Relaxed structures from a DFT study of interstitial He at the Si core of the Frank partial of vacancy type in SiC (P63mc)

They can include metastable forms and reference structures, such as a clean host or a free molecule. Learned potentials proposed many of the starting structures, and made any amorphous part.

The defect in the dipole's cell (C360HeSi360), relaxed in r2SCAN:
721
Lattice="15.9459 -19.0004 0.0069 16.0182 19.0004 0.1043 0 0 12.3107" pbc="T T T"
C 15.934 -9.072 0.031
Si 19.472 -8.436 0.049
C 21.25 -8.999 0.052
C 14.194 -6.486 0.051
C 19.479 -6.548 0.072
Si 15.98 -5.929 0.069
Si 21.233 -5.868 0.075
C 16.028 -4.059 0.106
C 21.25 -4.002 0.095
C 10.709 -3.706 0.068
Si 17.792 -3.438 0.111
Si 12.548 -3.335 0.104
C 8.99 2.863 0.12
Si 21.251 3.99 0.148
C 10.69 5.602 0.117
Si 7.117 5.744 0.066
C 16.012 5.929 0.124
C 21.277 5.851 0.107
Si 12.458 6.373 0.12
Si 17.772 6.571 0.116
C 7.126 7.651 0.065
C 12.468 8.251 0.097
C 17.769 8.463 0.091
Si 10.659 8.678 0.087
Si 15.992 9.077 0.091
C 10.662 10.56 0.065
C 17.873 -1.565 0.152
C 12.692 -1.51 0.188
Si 10.981 -0.87 0.236
Si 16.133 -0.935 0.162
Si 21.359 -0.916 0.151
C 16.128 0.93 0.195
Si 14.391 1.55 0.209
Si 19.542 1.55 0.225
C 14.296 3.409 0.164
C 19.495 3.421 0.158
Si 10.735 3.744 0.155
Si 16.034 4.056 0.154
C 11.045 0.918 0.295
C 21.279 0.915 0.307
Si 9.224 1.024 0.399
Si 6.356 0.232 1.223
C 4.493 -0.356 1.344
C 25.259 0.46 1.344
C 7.998 -3.315 1.406
C 2.628 -2.901 1.443
Si 4.457 -2.305 1.417
Si 0.79 0.325 1.423
C 16.783 -16.752 1.468
C 18.617 -14.2 1.519
C 13.233 -14.034 1.5
Si 15.031 -13.486 1.512
Si 20.406 -13.519 1.547
C 15.041 -11.568 1.542
C 9.73 -11.094 1.518
Si 13.285 -10.819 1.536
C 7.944 -8.384 1.501
Si 11.513 -8.144 1.538
C 6.164 -5.672 1.476
Si 7.969 -5.221 1.462
Si 24.228 -1.105 1.537
C 30.893 -0.305 1.536
Si 27.186 0.532 1.478
C 6.35 2.285 1.479
Si 2.664 2.878 1.468
C 20.4 -11.59 1.574
Si 18.607 -10.997 1.561
C 18.596 -9.097 1.581
C 13.265 -8.927 1.555
C 23.923 -8.751 1.6
Si 16.828 -8.456 1.577
Si 22.117 -8.308 1.596
C 16.842 -6.567 1.604
C 22.116 -6.44 1.61
C 11.518 -6.262 1.556
Si 18.608 -5.937 1.614
Si 13.338 -5.83 1.592
Si 23.863 -5.714 1.6
C 18.644 -4.065 1.643
C 13.397 -3.981 1.639
C 23.841 -3.894 1.597
Si 20.394 -3.406 1.642
Si 9.817 -3.01 1.61
Si 25.495 -2.979 1.591
C 29.108 -2.934 1.565
C 27.366 2.524 1.562
Si 29.188 3.029 1.574
Si 8.039 3.306 1.632
Si 23.879 3.801 1.577
C 8.029 5.216 1.618
C 23.933 5.648 1.588
Si 25.754 6.008 1.601
Si 9.777 6.094 1.647
Si 20.416 6.509 1.644
C 9.796 7.978 1.628
Si 7.981 8.371 1.605
C 15.124 8.421 1.635
C 20.418 8.391 1.622
Si 23.994 8.727 1.608
Si 13.329 8.939 1.631
Si 18.655 9.077 1.625
C 13.318 10.839 1.607
C 18.641 10.976 1.606
Si 11.509 11.295 1.601
Si 22.201 11.418 1.602
Si 16.858 11.633 1.603
C 11.494 13.211 1.588
C 16.841 13.556 1.582
Si 13.216 14.086 1.58
Si 18.638 14.174 1.575
Si 14.971 16.756 1.553
Si 15.181 -3.417 1.65
C 15.277 -1.553 1.699
C 20.491 -1.545 1.684
Si 13.551 -0.915 1.725
Si 18.732 -0.938 1.695
Si 16.961 1.561 1.733
C 11.681 3.32 1.706
C 16.898 3.438 1.697
C 22.095 3.359 1.691
Si 13.412 3.988 1.698
Si 18.644 4.055 1.692
C 13.373 5.84 1.664
C 18.642 5.931 1.659
Si 15.126 6.535 1.659
C 9.95 -1.179 1.804
C 13.57 0.926 1.758
C 18.699 0.927 1.753
Si 11.83 1.506 1.809
Si 22.17 1.513 1.885
C 8.765 -0.068 2.046
C 7.282 -0.558 2.611
Si 24.482 1.275 2.832
Si 7.18 -2.508 2.9
Si 3.567 0.306 2.916
C 14.041 -16.689 3.004
Si 15.874 -16.096 3.013
C 15.913 -14.171 3.046
Si 12.382 -13.293 3.043
Si 8.846 -7.846 3.04
C 8.832 -5.947 3.018
Si 5.312 -4.946 3.007
C 5.345 -3.002 2.967
C 1.72 -0.324 2.952
C 28.06 -0.268 3.038
C 3.587 2.238 2.998
Si 5.405 2.908 3.026
Si 17.713 -13.555 3.062
C 17.716 -11.636 3.093
C 12.383 -11.38 3.07
Si 15.942 -10.968 3.087
Si 21.263 -10.887 3.121
Si 10.636 -10.565 3.06
C 15.934 -9.073 3.108
C 21.25 -8.999 3.129
C 10.599 -8.674 3.071
Si 14.177 -8.364 3.101
Si 19.472 -8.436 3.126
Si 24.797 -8.045 3.14
C 14.194 -6.486 3.128
C 19.478 -6.548 3.149
C 24.798 -6.173 3.138
Si 15.98 -5.929 3.146
Si 10.66 -5.569 3.095
Si 26.519 -5.272 3.133
C 10.709 -3.706 3.145
Si 22.988 -3.319 3.134
C 26.49 -3.341 3.127
Si 28.155 -2.334 3.097
C 23.155 -1.423 3.109
Si 29.962 0.357 3.071
C 24.7 3.094 3.095
Si 26.544 3.33 3.11
C 5.383 4.87 3.079
C 26.601 5.252 3.135
Si 7.117 5.744 3.144
Si 23.075 6.331 3.139
C 7.126 7.651 3.142
C 23.077 8.206 3.146
C 10.662 10.559 3.142
C 21.303 10.848 3.143
C 15.974 10.98 3.147
Si 14.174 11.549 3.141
Si 19.538 11.587 3.141
C 14.147 13.491 3.12
C 19.528 13.508 3.119
Si 15.928 14.187 3.117
C 15.904 16.117 3.094
Si 17.728 16.752 3.083
Si 21.233 -5.868 3.152
C 16.028 -4.059 3.183
C 21.249 -4.002 3.172
Si 17.792 -3.438 3.188
Si 12.548 -3.335 3.182
C 17.872 -1.565 3.228
Si 16.133 -0.935 3.24
Si 21.359 -0.915 3.229
C 8.99 2.863 3.197
C 14.296 3.409 3.241
C 19.495 3.421 3.236
Si 10.735 3.744 3.232
Si 21.251 3.99 3.226
Si 16.034 4.056 3.232
C 10.69 5.602 3.194
C 16.012 5.929 3.202
C 21.277 5.851 3.185
Si 12.458 6.373 3.197
Si 17.772 6.571 3.194
C 12.468 8.251 3.175
C 17.769 8.463 3.169
Si 10.659 8.678 3.164
Si 21.321 8.958 3.156
Si 15.992 9.077 3.169
C 12.692 -1.51 3.265
Si 10.981 -0.87 3.314
C 16.127 0.93 3.273
Si 14.391 1.55 3.287
Si 19.542 1.55 3.303
C 11.045 0.918 3.373
C 21.279 0.915 3.385
Si 9.224 1.024 3.476
Si 6.356 0.232 4.3
C 4.493 -0.356 4.421
C 25.262 0.46 4.423
C 16.784 -16.751 4.545
Si 7.969 -5.221 4.539
C 7.998 -3.315 4.484
C 2.627 -2.901 4.521
Si 4.456 -2.305 4.494
Si 0.791 0.325 4.5
Si 2.665 2.878 4.546
C 18.618 -14.2 4.597
C 13.234 -14.032 4.577
Si 15.032 -13.484 4.59
Si 20.406 -13.519 4.625
C 15.042 -11.567 4.62
C 9.73 -11.094 4.595
Si 18.607 -10.996 4.639
Si 13.286 -10.818 4.613
C 13.265 -8.927 4.632
C 7.944 -8.384 4.579
Si 11.513 -8.144 4.616
C 11.519 -6.262 4.634
C 6.164 -5.672 4.553
C 29.114 -2.94 4.635
Si 24.228 -1.106 4.616
C 30.897 -0.304 4.611
Si 27.194 0.54 4.555
C 6.35 2.285 4.556
C 27.366 2.53 4.638
Si 14.975 16.757 4.629
C 20.4 -11.59 4.651
C 18.596 -9.097 4.658
C 23.923 -8.752 4.677
Si 16.828 -8.456 4.654
Si 22.116 -8.31 4.673
C 16.842 -6.567 4.681
C 22.114 -6.442 4.688
Si 18.607 -5.938 4.691
Si 13.338 -5.83 4.669
Si 23.862 -5.716 4.677
C 18.642 -4.065 4.719
C 13.397 -3.981 4.716
C 23.837 -3.896 4.674
Si 15.181 -3.417 4.728
Si 20.391 -3.407 4.718
Si 9.817 -3.01 4.688
Si 25.491 -2.985 4.67
Si 29.189 3.033 4.652
Si 8.039 3.306 4.71
Si 23.88 3.801 4.655
C 8.029 5.216 4.696
C 23.934 5.648 4.666
C 13.373 5.84 4.741
C 18.642 5.931 4.737
Si 25.754 6.009 4.677
Si 9.777 6.094 4.725
Si 15.127 6.535 4.737
Si 20.416 6.509 4.721
C 9.796 7.978 4.706
Si 7.981 8.37 4.683
C 15.124 8.421 4.712
C 20.418 8.392 4.699
Si 23.994 8.727 4.686
Si 13.329 8.939 4.709
Si 18.655 9.078 4.703
C 13.319 10.838 4.685
C 18.641 10.977 4.684
Si 11.51 11.294 4.678
Si 22.201 11.418 4.679
Si 16.857 11.633 4.681
C 11.495 13.208 4.664
C 16.84 13.556 4.66
Si 13.217 14.081 4.655
Si 18.638 14.175 4.653
C 15.278 -1.553 4.776
C 20.488 -1.546 4.76
Si 13.551 -0.915 4.803
Si 18.73 -0.938 4.772
C 13.57 0.926 4.835
C 18.698 0.927 4.831
Si 16.961 1.561 4.811
C 11.681 3.32 4.784
C 16.898 3.438 4.775
C 22.095 3.358 4.769
Si 13.412 3.988 4.775
Si 18.643 4.055 4.77
C 9.95 -1.179 4.882
Si 11.83 1.506 4.886
Si 22.171 1.512 4.964
C 8.765 -0.068 5.124
C 7.282 -0.558 5.689
Si 24.485 1.273 5.912
C 5.345 -3.002 6.044
Si 7.18 -2.508 5.978
C 1.719 -0.323 6.03
Si 3.566 0.306 5.994
C 14.046 -16.681 6.081
Si 15.877 -16.092 6.09
C 15.915 -14.168 6.124
Si 17.714 -13.554 6.139
Si 12.383 -13.29 6.121
C 12.383 -11.378 6.148
Si 10.637 -10.564 6.138
C 10.599 -8.674 6.148
Si 8.846 -7.846 6.117
C 8.832 -5.947 6.096
Si 5.312 -4.946 6.084
C 28.082 -0.239 6.107
Si 29.966 0.366 6.145
C 3.587 2.238 6.076
Si 5.405 2.908 6.104
C 17.717 -11.635 6.171
Si 15.943 -10.966 6.164
Si 21.263 -10.888 6.198
C 15.934 -9.072 6.186
C 21.249 -9.001 6.206
Si 14.177 -8.364 6.178
Si 19.471 -8.437 6.203
Si 24.796 -8.048 6.217
C 14.194 -6.486 6.206
C 19.476 -6.549 6.227
C 24.795 -6.178 6.215
Si 15.98 -5.929 6.224
Si 21.23 -5.871 6.229
Si 10.66 -5.569 6.173
Si 26.518 -5.276 6.209
C 21.242 -4.005 6.248
C 10.709 -3.706 6.223
C 26.482 -3.352 6.206
Si 22.977 -3.324 6.208
Si 28.171 -2.346 6.158
C 23.146 -1.426 6.184
C 24.701 3.094 6.173
Si 26.544 3.339 6.184
C 5.383 4.87 6.157
C 26.602 5.257 6.212
Si 7.118 5.744 6.221
Si 23.075 6.331 6.217
C 7.126 7.651 6.22
C 23.077 8.206 6.223
C 17.769 8.463 6.247
Si 10.659 8.677 6.242
Si 21.321 8.958 6.234
Si 15.992 9.077 6.246
C 10.662 10.559 6.22
C 21.303 10.848 6.221
C 15.974 10.981 6.224
Si 14.174 11.55 6.22
Si 19.537 11.588 6.219
C 14.146 13.493 6.199
C 19.527 13.508 6.196
Si 15.927 14.189 6.195
C 15.902 16.119 6.172
Si 17.727 16.752 6.161
C 16.029 -4.059 6.261
Si 17.792 -3.438 6.266
Si 12.548 -3.335 6.26
C 17.873 -1.565 6.306
C 12.692 -1.51 6.343
Si 16.133 -0.935 6.317
Si 21.354 -0.916 6.305
C 8.99 2.863 6.275
C 14.296 3.409 6.319
C 19.495 3.421 6.313
Si 10.735 3.744 6.31
Si 21.251 3.99 6.304
Si 16.034 4.056 6.31
C 10.69 5.602 6.272
C 16.012 5.929 6.28
C 21.277 5.851 6.262
Si 12.459 6.372 6.275
Si 17.771 6.571 6.272
C 12.468 8.251 6.252
Si 10.981 -0.87 6.392
C 16.127 0.93 6.35
Si 14.391 1.55 6.364
Si 19.542 1.55 6.38
C 11.045 0.918 6.45
C 21.278 0.914 6.463
Si 9.224 1.024 6.554
Si 6.356 0.232 7.378
C 4.493 -0.356 7.499
C 25.27 0.456 7.501
C 16.785 -16.749 7.623
C 6.164 -5.672 7.631
Si 7.969 -5.221 7.617
C 7.998 -3.315 7.561
C 2.627 -2.9 7.598
Si 4.456 -2.304 7.572
Si 0.789 0.327 7.579
Si 27.214 0.601 7.632
C 6.35 2.285 7.634
Si 2.665 2.879 7.623
C 18.618 -14.199 7.675
C 13.236 -14.026 7.655
Si 15.035 -13.481 7.668
Si 20.407 -13.519 7.703
C 15.043 -11.565 7.698
C 20.4 -11.59 7.729
C 9.73 -11.094 7.673
Si 18.607 -10.996 7.717
Si 13.286 -10.818 7.691
C 18.596 -9.097 7.736
C 13.265 -8.927 7.71
Si 16.828 -8.456 7.732
C 7.944 -8.384 7.656
Si 11.513 -8.144 7.694
C 11.519 -6.262 7.712
Si 13.338 -5.83 7.747
Si 25.444 -3.032 7.744
C 29.107 -2.931 7.72
He 26.788 -1.455 7.703
Si 24.215 -1.118 7.692
C 30.895 -0.299 7.691
C 27.373 2.552 7.716
Si 29.199 3.042 7.729
Si 23.879 3.802 7.733
C 23.934 5.649 7.744
C 11.494 13.209 7.743
C 16.84 13.556 7.737
Si 13.214 14.086 7.735
Si 18.638 14.175 7.731
Si 14.972 16.761 7.708
C 23.922 -8.752 7.756
Si 22.113 -8.314 7.751
C 16.841 -6.567 7.759
C 22.108 -6.449 7.765
Si 18.607 -5.938 7.769
Si 23.853 -5.733 7.755
C 18.642 -4.066 7.798
C 13.397 -3.981 7.794
C 23.809 -3.919 7.752
Si 15.181 -3.417 7.806
Si 20.391 -3.407 7.797
Si 9.817 -3.01 7.765
C 20.489 -1.546 7.839
Si 8.039 3.306 7.788
C 22.095 3.359 7.847
Si 18.643 4.055 7.847
C 8.029 5.216 7.774
C 13.373 5.839 7.819
C 18.642 5.931 7.814
Si 25.754 6.009 7.756
Si 9.777 6.094 7.802
Si 15.127 6.535 7.814
Si 20.416 6.509 7.799
C 9.797 7.978 7.784
Si 7.981 8.37 7.761
C 15.124 8.421 7.79
C 20.418 8.392 7.777
Si 23.994 8.727 7.764
Si 13.329 8.939 7.787
Si 18.655 9.078 7.781
C 13.319 10.839 7.763
C 18.641 10.977 7.761
Si 11.509 11.294 7.757
Si 22.201 11.418 7.757
Si 16.857 11.634 7.759
C 15.278 -1.553 7.854
Si 13.551 -0.915 7.88
Si 18.731 -0.938 7.85
C 13.57 0.926 7.913
C 18.698 0.927 7.909
Si 16.961 1.561 7.889
C 11.681 3.32 7.861
C 16.898 3.438 7.852
Si 13.412 3.988 7.853
C 9.951 -1.179 7.96
Si 11.83 1.506 7.964
Si 22.171 1.512 8.041
C 8.765 -0.068 8.202
C 7.282 -0.558 8.766
Si 24.484 1.273 8.984
C 5.345 -3.002 9.122
Si 7.18 -2.508 9.055
C 1.719 -0.323 9.108
Si 3.566 0.306 9.072
C 14.048 -16.679 9.159
Si 15.878 -16.091 9.168
C 15.916 -14.167 9.202
Si 17.714 -13.553 9.217
Si 12.383 -13.29 9.2
C 17.717 -11.635 9.249
C 12.384 -11.378 9.226
Si 15.943 -10.966 9.243
Si 10.637 -10.564 9.216
C 10.599 -8.674 9.226
Si 8.846 -7.846 9.195
C 8.832 -5.947 9.174
Si 5.312 -4.946 9.162
C 28.09 -0.229 9.206
Si 29.968 0.37 9.232
C 3.587 2.238 9.154
Si 5.405 2.908 9.182
C 24.701 3.094 9.249
C 5.383 4.87 9.235
Si 17.727 16.752 9.238
Si 21.263 -10.888 9.277
C 15.934 -9.072 9.264
C 21.249 -9.001 9.286
Si 14.177 -8.363 9.256
Si 19.471 -8.437 9.282
Si 24.797 -8.047 9.296
C 14.194 -6.486 9.284
C 19.476 -6.549 9.305
C 24.796 -6.177 9.293
Si 15.98 -5.929 9.302
Si 21.23 -5.871 9.308
Si 10.66 -5.569 9.25
Si 26.518 -5.274 9.29
C 16.029 -4.059 9.339
C 21.243 -4.005 9.329
C 10.709 -3.706 9.301
Si 17.792 -3.438 9.344
Si 12.548 -3.335 9.337
Si 22.978 -3.324 9.295
C 26.482 -3.346 9.277
Si 28.173 -2.343 9.273
C 23.148 -1.427 9.266
Si 26.544 3.338 9.271
C 26.602 5.256 9.292
C 10.69 5.602 9.35
Si 7.118 5.744 9.299
C 21.277 5.851 9.34
Si 23.075 6.332 9.295
Si 17.771 6.571 9.349
C 7.126 7.651 9.298
C 23.077 8.206 9.301
C 12.468 8.251 9.33
C 17.769 8.463 9.324
Si 10.659 8.678 9.32
Si 21.321 8.958 9.311
Si 15.992 9.077 9.324
C 10.662 10.559 9.298
C 21.303 10.848 9.299
C 15.974 10.981 9.302
Si 14.174 11.55 9.297
Si 19.537 11.588 9.296
C 14.146 13.493 9.277
C 19.527 13.508 9.274
Si 15.927 14.189 9.272
C 15.902 16.119 9.25
C 17.873 -1.565 9.385
C 12.692 -1.51 9.421
Si 16.133 -0.935 9.395
Si 21.356 -0.916 9.385
C 16.127 0.93 9.428
Si 14.391 1.55 9.442
C 8.99 2.863 9.353
C 14.296 3.409 9.397
C 19.495 3.421 9.391
Si 10.735 3.744 9.388
Si 21.251 3.99 9.381
Si 16.034 4.056 9.387
C 16.012 5.929 9.357
Si 12.459 6.373 9.353
Si 10.981 -0.87 9.469
C 11.045 0.918 9.528
C 21.279 0.914 9.54
Si 19.542 1.55 9.458
Si 9.224 1.024 9.632
Si 6.355 0.232 10.456
C 7.998 -3.315 10.639
Si 4.456 -2.305 10.65
C 4.493 -0.356 10.577
C 25.262 0.46 10.576
C 16.784 -16.75 10.701
C 13.234 -14.031 10.733
Si 15.033 -13.484 10.745
C 7.944 -8.384 10.734
C 6.164 -5.672 10.709
Si 7.969 -5.221 10.695
C 2.627 -2.9 10.676
Si 0.791 0.326 10.658
Si 27.195 0.543 10.712
C 6.35 2.285 10.712
Si 2.665 2.879 10.701
C 18.618 -14.2 10.752
Si 20.406 -13.519 10.781
C 15.042 -11.566 10.775
C 20.4 -11.59 10.807
C 9.73 -11.094 10.751
Si 18.607 -10.996 10.795
Si 13.286 -10.818 10.769
C 18.596 -9.097 10.814
C 13.265 -8.927 10.788
C 23.923 -8.752 10.834
Si 16.828 -8.456 10.81
Si 22.116 -8.31 10.829
Si 11.513 -8.144 10.771
C 16.842 -6.567 10.837
C 22.114 -6.442 10.843
C 11.518 -6.262 10.79
Si 18.607 -5.938 10.848
Si 13.338 -5.83 10.825
Si 23.862 -5.716 10.833
C 23.838 -3.896 10.83
Si 9.817 -3.01 10.843
Si 25.492 -2.983 10.822
C 29.114 -2.938 10.806
Si 24.229 -1.106 10.769
C 30.898 -0.302 10.771
C 27.367 2.531 10.797
Si 29.19 3.034 10.807
Si 23.88 3.801 10.81
C 23.934 5.648 10.821
Si 25.754 6.009 10.835
Si 7.981 8.37 10.839
Si 23.994 8.727 10.841
C 13.319 10.839 10.841
C 18.641 10.977 10.839
Si 11.51 11.294 10.835
Si 22.201 11.418 10.835
Si 16.857 11.633 10.836
C 11.494 13.21 10.822
C 16.84 13.556 10.815
Si 13.217 14.082 10.815
Si 18.638 14.175 10.808
Si 14.976 16.758 10.788
C 18.642 -4.065 10.877
C 13.397 -3.981 10.872
Si 15.181 -3.417 10.883
Si 20.391 -3.407 10.877
C 15.278 -1.553 10.932
C 20.489 -1.546 10.918
Si 18.731 -0.938 10.928
Si 8.039 3.306 10.865
C 11.681 3.32 10.939
C 16.898 3.438 10.93
C 22.095 3.359 10.924
Si 13.412 3.988 10.931
Si 18.643 4.055 10.925
C 8.029 5.216 10.851
C 13.373 5.84 10.897
C 18.642 5.931 10.892
Si 9.777 6.094 10.88
Si 15.127 6.535 10.892
Si 20.416 6.509 10.877
C 9.796 7.978 10.862
C 15.124 8.421 10.868
C 20.418 8.392 10.855
Si 13.329 8.939 10.864
Si 18.655 9.078 10.858
C 9.95 -1.179 11.037
Si 13.551 -0.915 10.958
C 13.57 0.926 10.991
C 18.698 0.927 10.986
Si 11.83 1.506 11.042
Si 16.961 1.561 10.966
Si 22.17 1.513 11.118
C 8.765 -0.068 11.279
C 7.282 -0.558 11.844
Si 7.18 -2.508 12.133
Si 3.567 0.306 12.149
Si 24.482 1.275 12.062
C 14.041 -16.689 12.236
Si 15.874 -16.096 12.245
Si 5.312 -4.946 12.24
C 5.345 -3.002 12.199
C 1.72 -0.323 12.186
C 3.587 2.238 12.232
C 15.913 -14.17 12.279
Si 17.713 -13.555 12.295
Si 12.382 -13.293 12.277
C 17.716 -11.636 12.326
C 12.383 -11.38 12.303
Si 15.942 -10.968 12.32
Si 10.637 -10.565 12.293
C 10.599 -8.674 12.304
Si 14.177 -8.364 12.334
Si 8.846 -7.846 12.273
C 8.832 -5.947 12.251
Si 10.66 -5.569 12.328
Si 28.155 -2.333 12.334
C 23.155 -1.423 12.341
C 28.06 -0.267 12.273
Si 29.962 0.358 12.305
Si 5.405 2.908 12.259
C 24.7 3.094 12.327
Si 26.544 3.33 12.345
C 5.383 4.87 12.312
C 15.904 16.118 12.329
Si 17.728 16.752 12.317
Si 21.263 -10.887 12.355
Si 24.797 -8.045 12.373
C 24.798 -6.173 12.371
Si 26.519 -5.271 12.366
Si 22.988 -3.319 12.368
C 26.491 -3.34 12.359
C 26.601 5.252 12.369
Si 23.075 6.331 12.372
C 23.077 8.206 12.379
Si 21.321 8.958 12.389
C 21.303 10.848 12.376
C 15.974 10.981 12.38
Si 14.174 11.55 12.375
Si 19.538 11.587 12.374
C 14.147 13.491 12.356
C 19.528 13.508 12.352
Si 15.928 14.188 12.35
